Calculated properties

* B2 VRu (Pm-3m), started as P4/mmm: mBEEF computed band gap 0.00 eV [experiment: band gap = 0 eV (CsCl type, a metal, no gap)]
* HfAg (#129): HSE06 computed band gap 0.00 eV
* Nb6Cr2Sn (#44): LDA computed band gap 0.00 eV
* CaCu2Ga (R-3m), on the lattice of CaCu2Al: WC computed band gap 0.00 eV
* ordered Mg0.4Zn0.6S0.8Se0.2 (#44): HSE06 computed band gap 3.39 eV
* C6H8N2 (#14), at 4.5 GPa: evGW0@r2SCAN computed band gap 5.00 eV
* TiCd3 (#59): PBEsol computed band gap 0.00 eV
* In2Ga4PSb5 (Cm): HSE06 computed band gap 0.47 eV